Computed values

formula; space group; theory; G_Hill [GPa]; VRH Young's modulus [GPa]; elastic tensor component C11 [GPa]; elastic tensor component C12 [GPa]; elastic tensor component C13 [GPa]; elastic tensor component C33 [GPa]
Ni2SiTeY2; R3m, no. 160; PET-OMat-S (machine-learned potential); 47.13; 119.4; 146.1; 50.22; 62.01; 127.9